Computed values

Formula & Case & Method & Remark & Result \\
\hline
LaAlO$_3$ crystallized in a perovskite lattice & biaxially strained (001) film, ε = -3%, space group I4/mcm & DFT-PBEsol & not checked against measurements & lowest Γ-point optical phonon frequency (20-atom cell, no LO-TO splitting) 94 cm^-1; highest Γ-point optical phonon frequency (20-atom cell, without LO-TO splitting) 796 cm^-1 \\
SrO (rock salt) & stress-free, space group Fm-3m & DFT-PBEsol & not checked against measurements & lowest Γ-point optical phonon frequency (16-atom cell, no LO-TO splitting) 105 cm^-1; highest Γ-point optical phonon frequency (16-atom cell, without LO-TO splitting) 424 cm^-1 \\
perovskite (SrTiO$_3$)_4 cell with In occupying 1 and Nb occupying 1 of the Ti positions & most stable configuration found, fully relaxed cell, P1 symmetry & DFT-PBEsol & not checked against measurements & lowest Γ-point optical phonon frequency (20-atom cell, no LO-TO splitting) 34 cm^-1; highest Γ-point optical phonon frequency (20-atom cell, without LO-TO splitting) 806 cm^-1 \\
Ruddlesden-Popper Sr4Ti3O10 with 2 Al for Ti and 1 O vacancy in 2 formula units & lowest arrangement found, stress-free, space group Amm2 & DFT-PBEsol & not checked against measurements & lowest Γ-point optical phonon frequency (33-atom cell, no LO-TO splitting) 32 cm^-1; highest Γ-point optical phonon frequency (33-atom cell, without LO-TO splitting) 856 cm^-1 \\
perovskite CaTiO$_3$:Sn (3 Sn_Ti per 8 f.u.) & one SQS supercell relaxed to zero stress, P1 symmetry & DFT-PBEsol & not checked against measurements & lowest Γ-point optical phonon frequency (40-atom cell, no LO-TO splitting) 78 cm^-1; highest Γ-point optical phonon frequency (40-atom cell, without LO-TO splitting) 765 cm^-1 \\
perovskite SrTiO$_3$:Ba (1 Ba_Sr per 4 f.u.) & (001) film clamped to the lattice of LaNiO3, space group Cmm2 & DFT-PBEsol & not checked against measurements; for one orientation of the dopants & lowest Γ-point optical phonon frequency (20-atom cell, no LO-TO splitting) 76 cm^-1; highest Γ-point optical phonon frequency (20-atom cell, without LO-TO splitting) 847 cm^-1 \\
perovskite BaTiO$_3$:Sn (5 Sn_Ti per 8 f.u.) & one quasi-random cell, stress-free, space group Amm2 & DFT-PBEsol & not checked against measurements & lowest Γ-point optical phonon frequency (40-atom cell, no LO-TO splitting) 45 cm^-1; highest Γ-point optical phonon frequency (40-atom cell, without LO-TO splitting) 764 cm^-1 \\
perovskite SrZrO$_3$:Ba (4 Ba_Sr per 8 f.u.) & one quasi-random cell, stress-free, space group Pmm2 & DFT-PBEsol & not checked against measurements & lowest Γ-point optical phonon frequency (40-atom cell, no LO-TO splitting) 27 cm^-1; highest Γ-point optical phonon frequency (40-atom cell, without LO-TO splitting) 784 cm^-1 \\
SrTiO$_3$/LaAlO$_3$ superlattice (perovskite structure, (001) orientation) & alternating 2 and 2 cation layers, stress-free, space group P4bm & DFT-PBEsol & not checked against measurements; its symmetry isn't settled; a negative frequency is imaginary & lowest Γ-point optical phonon frequency (40-atom cell, no LO-TO splitting) -19 cm^-1; highest Γ-point optical phonon frequency (40-atom cell, without LO-TO splitting) 837 cm^-1 \\
BaSnO$_3$ crystallized in a perovskite lattice & unstressed I4/mcm structure & DFT-PBEsol & not checked against measurements; its symmetry isn't settled & lowest Γ-point optical phonon frequency (20-atom cell, no LO-TO splitting) 20 cm^-1; highest Γ-point optical phonon frequency (20-atom cell, without LO-TO splitting) 734 cm^-1 \\
anatase TiO$_2$:La,Cl (1 La replacing Ti, 1 Cl replacing O, 8-formula-unit cell) & space group Cm, lowest-energy configuration sampled, fully relaxed at zero pressure & DFT-PBEsol & not checked against measurements; the anatase cell is partly reconstructed; its symmetry isn't settled & lowest Γ-point optical phonon frequency (24-atom cell, no LO-TO splitting) 20 cm^-1; highest Γ-point optical phonon frequency (24-atom cell, without LO-TO splitting) 851 cm^-1 \\
rutile TiO2 with 2 Ga for Ti and 1 Mo for Ti in 8 formula units & lowest arrangement found, stress-free, space group Imm2 & DFT-PBEsol & not checked against measurements & lowest Γ-point optical phonon frequency (24-atom cell, no LO-TO splitting) 44 cm^-1; highest Γ-point optical phonon frequency (24-atom cell, without LO-TO splitting) 847 cm^-1 \\